We ran r2SCAN on TlCu6O8Br [Fm-3m] and found that its unscreened plasma energy of free electrons is 1.33 eV, its sunlight absorbed by an opaque piece is 70 %, its daylight through a 10 nm film is 50 % and its mean interband ε2 from 800 to 2500 nm is 7.1.
When Zr5Ni [Cm, No. 8] is calculated with r2SCAN, the unscreened plasma energy of free electrons is 2.72 eV, the least unscreened plasma energy over polarisations is 2.40 eV, the lowest plasmon is 16.46 eV, the plasmonic quality −ε1/ε2 at 633 nm is 0.17, the sunlight absorbed by an opaque piece is 37 % and the daylight through a 10 nm film is 20 %.